When the (V_O + F) complex near the interface of an amorphous Al₂O₃ layer on SnO(001) (1.1 Å from interface 1 on the amorphous Al₂O₃ side) is calculated with r2SCAN+rVV10 (remark: one site in one model; shallow levels aren't counted), the stable charge across the gap of SnO is 1 e.